Computed values

interstitial H near the interface of amorphous HfO2 on amorphous In2O3, 3.0 Å into the amorphous HfO2 from interface 2, bonded to 1 O at charge +1, bonded to 3 Hf at charge -1; r2SCAN (remark: one site in one model; one charge is only metastable; not converged with the cell's size; the same calculation in HSE06 missed its lab check); Fermi level above the amorphous In2O3 VBM at which charge states +1 and -1 have equal formation energy: 2.71 eV